Compound	Space group	Method	Remark	Density of states within about 0.2 eV of the Fermi energy [states/eV per atom]
TiBi2ScO6	R3, rhombohedral	HSE06 hybrid DFT	doubtful: a missing or small moment may come from starting with too little spin, or none	0.157